| formula | space group | system | method | remark | result |
|---|---|---|---|---|---|
| L12 YPt3 | - | Ni on the Pt site, 1/24 substitution | DFT (PBEsol) | doubtful | density of states within about 0.4 eV of the Fermi level 0.627 states/eV per atom |
| BaSi2 | P6/mmm, No. 191 | Sr on the Ba site, 1/12 substitution | DFT (PBEsol) | - | density of states within about 0.4 eV of the Fermi level 0.523 states/eV per atom |
| CSi5 | C2/m | - | DFT-LDA | - | density of states within about 0.4 eV of the Fermi level 0.142 states/eV per atom |
| Ge3C | R3m, No. 160 | neutral Ge-on-C antisite defect, simulation box of 28 atoms | GFN1-xTB (tight binding) | - | density of states within about 0.4 eV of the Fermi level 0.222 states/eV per atom |
| Hf2MoSiC4 | P3m1 | N substituting for C (next to 1 Hf and 3 Mo), 1 in 16 | DFT (PBEsol) | - | density of states within about 0.4 eV of the Fermi level 0.299 states/eV per atom |
| Ti3Nb2N5 | I4/mmm | P substituting for N (next to 6 Ti), 10% P | r2SCAN meta-GGA | - | density of states within about 0.4 eV of the Fermi level 0.430 states/eV per atom |
| Cd3SSe2 | P-3m1, No. 164 | - | optB88-vdW | doubtful | density of states within about 0.4 eV of the Fermi level 0.147 states/eV per atom |
| LiMg2Pt | R-3m, No. 166 | +2% biaxial strain in the (111) plane | LDA+SOC | - | density of states within about 0.4 eV of the Fermi level 0.354 states/eV per atom |
| Au2Na | Fd-3m | neutral Na-on-Au antisite, 24-atom cell | r2SCAN meta-GGA | - | density of states within about 0.4 eV of the Fermi level 0.248 states/eV per atom |
| Ti2PtNiSi2 | Pmn2_1, No. 31 | - | DFT (PBEsol) | - | density of states within about 0.4 eV of the Fermi level 0.476 states/eV per atom |
| ordered InP0.5Sb0.5 | R3m, No. 160 | C on the P site, 25% C doping | PBE+D3(BJ) | - | density of states within about 0.4 eV of the Fermi level 0.171 states/eV per atom |
| S phase (MgCuAl2) | - | neutral Mg-on-Cu antisite defect, simulation box of 32 atoms | r2SCAN meta-GGA | - | density of states within about 0.4 eV of the Fermi level 0.246 states/eV per atom |
| AgCuAu3Sn3 | Pm, No. 6 | neutral Au monovacancy (site 2 of 3), simulation box of 32 atoms | DFT (PBE) | - | density of states within about 0.4 eV of the Fermi level 0.451 states/eV per atom |
| Ta4Nb4C7P | Imm2, No. 44 | - | DFT (PBE) | - | density of states within about 0.4 eV of the Fermi level 0.686 states/eV per atom; energy of mixing from TaNbP2 and TaNbC2 in the Pmm2 structure 71.93 meV/atom |
| 1T'-MoTe2 | - | - | rev-vdW-DF2 | - | density of states within about 0.4 eV of the Fermi level 0.372 states/eV per atom |
| Ta4Nb2CN2 | C2, No. 5 | - | DFT (PBE) | - | density of states within about 0.4 eV of the Fermi level 0.348 states/eV per atom; energy of mixing from Ta6CN2 and Nb6CN2 in the P-31m structure -3.934 meV/atom |